Calculated properties

LAK gives Sn2Ge3C (P3m1) a density of states within about 0.2 eV of the Fermi level of 0.086 states/eV per atom.
DFT (LDA) gives In6NP4As (#146) (+2% biaxial strain in the (0001) plane, other dimensions held) an energy relative to the unstrained cell of 9.992 meV/atom and a mean in-plane stress, positive in tension of 3.274 GPa.